DFT results

AlB5N5P (Cm) was studied in GFN1-xTB (tight binding), where its volume equals 12.3 Å³/atom.